{"compound": "Sn3SiO5", "space_group": "C2, #5", "method": "r2SCAN+rVV10", "mass density [g/cm³]": 5.46, "decomposition energy (negative if stable) [meV/atom]": 43, "atomisation energy per atom [eV per atom]": 5.23}
{"compound": "RhVOF4", "space_group": "P-1, #2", "method": "r2SCAN+U", "mass density [g/cm³]": 4.87, "decomposition energy (negative if stable) [meV/atom]": 23}
{"compound": "LiAg2F6", "space_group": "C2/c", "method": "r²SCAN", "mass density [g/cm³]": 4.90, "decomposition energy (negative if stable) [meV/atom]": 40, "atomisation energy per atom [eV per atom]": 3.06}
{"compound": "Na3MoN3", "space_group": "C2/m, #12", "method": "SCAN", "mass density [g/cm³]": 3.25}
{"compound": "AuCAs", "space_group": "P2/m", "method": "r2SCAN+rVV10", "mass density [g/cm³]": 9.63, "decomposition energy (negative if stable) [meV/atom]": 51, "density of states at the Fermi level [per eV per atom]": 0.17}
{"compound": "Hf5C2", "space_group": "P63/mmc", "method": "r²SCAN", "mass density [g/cm³]": 12.57, "decomposition energy (negative if stable) [meV/atom]": 86, "atomisation energy per atom [eV per atom]": 7.30, "density of states at the Fermi level [per eV per atom]": 0.61}
{"compound": "Ca2CuTaO6", "space_group": "P2_1/c, #14", "method": "r²SCAN", "mass density [g/cm³]": 6.11, "decomposition energy (negative if stable) [meV/atom]": 57, "atomisation energy per atom [eV per atom]": 5.94}
{"compound": "MoGeBi", "space_group": "Ama2", "method": "r2SCAN+rVV10", "mass density [g/cm³]": 9.70, "decomposition energy (negative if stable) [meV/atom]": 73, "atomisation energy per atom [eV per atom]": 4.25, "density of states at the Fermi level [per eV per atom]": 0.27}
{"compound": "Fe2Ni2Ir", "space_group": "C2/m, #12", "method": "r²SCAN", "mass density [g/cm³]": 11.63, "decomposition energy (negative if stable) [meV/atom]": 63, "atomisation energy per atom [eV per atom]": 5.25, "density of states at the Fermi level [per eV per atom]": 0.65}
{"compound": "YThCo2Sn2", "space_group": "P4/nmm, #129", "method": "r²SCAN", "mass density [g/cm³]": 8.27, "decomposition energy (negative if stable) [meV/atom]": 31, "atomisation energy per atom [eV per atom]": 4.82, "density of states at the Fermi level [per eV per atom]": 0.54}
{"compound": "BaCaSn4", "space_group": "R-3m, #166", "method": "r²SCAN", "mass density [g/cm³]": 5.29, "atomisation energy per atom [eV per atom]": 3.46, "density of states at the Fermi level [per eV per atom]": 0.081}
{"compound": "FeGa2S5", "space_group": "Pmn2_1, #31", "method": "r2SCAN+rVV10", "mass density [g/cm³]": 4.03, "decomposition energy (negative if stable) [meV/atom]": 42, "atomisation energy per atom [eV per atom]": 3.98}